paramontroseite vanadium(IV) oxide, Ru-on-vanadium substitution, 25% Ru / PBEsol+U+SOC / average DOS within approximately ±0.4 eV of the Fermi level 0.387 states/eV per atom / total magnetization of the cell 2.956 μ_B / max. atomic spin moment ms 1.162 μ_B / max. abs. orbital moment on a single atom 0.051 μ_B
Mg3VRh4 in R-3m, Cu-on-Rh substitution (next to 7 Mg, 6 Rh and 1 V), 1 in 16 / DFT-HSE06 / average DOS within approximately ±0.4 eV of the Fermi level 0.325 states/eV per atom
LaAu6 in C2/c / DFT-r2SCAN / average DOS within approximately ±0.4 eV of the Fermi level 0.368 states/eV per atom
ScNbRuRh in F-43m / r²SCAN+SOC / average DOS within approximately ±0.4 eV of the Fermi level 0.787 states/eV per atom